Computed values

Q: What does PBEsol give for C4Hf3V (Pm-3m, no. 221)?
A: The density of states within about 0.2 eV of the Fermi level is 0.329 states/eV per atom, the shear modulus (Hill average) is 188.7 GPa, the Young's modulus (Hill average) is 455.7 GPa, the elastic constant C11 is 555.4 GPa, the elastic constant C12 is 111.8 GPa and the elastic constant C44 is 169.4 GPa.

Task: estimate the PBE result for CoFePt (Imm2, no. 44).
Answer: density of states within about 0.2 eV of the Fermi level 1.121 states/eV per atom, mean Fermi velocity 2.715 10⁵ m/s, spin polarisation near the Fermi level -69.38 % and largest spin moment on one atom 2.800 μB

Q: What does LDA give for WSnSe4 (P-6m2) (+1.2% biaxial strain in the (0001) plane)?
A: The density of states within about 0.2 eV of the Fermi level is 0.311 states/eV per atom and the mean in-plane stress, positive in tension is 1.463 GPa.

Task: estimate the r²SCAN result for IMoSb (P-6m2, no. 187).
Answer: density of states within about 0.2 eV of the Fermi level 1.048 states/eV per atom

Task: estimate the PBEsol result for BaCaCu2Se4 (P4/mmm).
Answer: density of states within about 0.2 eV of the Fermi level 0.311 states/eV per atom

Task: estimate the PBE result for Mn2NiZn (P4/mmm, no. 123).
Answer: density of states within about 0.2 eV of the Fermi level 0.676 states/eV per atom, mean Fermi velocity 3.191 10⁵ m/s, spin polarisation near the Fermi level -46.02 % and largest spin moment on one atom 3.141 μB

Task: estimate the LDA result for B3InN4 (Imm2, no. 44) (under an applied pressure of 3 GPa).
Answer: density of states within about 0.2 eV of the Fermi level 0.087 states/eV per atom

Task: estimate the PW91 result for AuPd3 (Pm-3m, no. 221) (with the lattice vectors of AuCu3) (remark: doubtful).
Answer: density of states within about 0.2 eV of the Fermi level 1.089 states/eV per atom

Q: What does PBE give for HgGaSeTe (P4/mmm)?
A: The density of states within about 0.2 eV of the Fermi level is 0.407 states/eV per atom and the mean Fermi velocity is 7.986 10⁵ m/s.

Task: estimate the PBEsol result for Ga4NSb3 (P-43m, no. 215).
Answer: density of states within about 0.2 eV of the Fermi level 0.410 states/eV per atom

Task: estimate the vdW-DF-cx result for Ge2Ni2Sr (I4/mmm, no. 139) (with the lattice vectors of LaNi2Ge2).
Answer: density of states within about 0.2 eV of the Fermi level 0.648 states/eV per atom

Q: What does PBE give for AgAu (Pm, no. 6)?
A: The density of states within about 0.2 eV of the Fermi level is 0.257 states/eV per atom.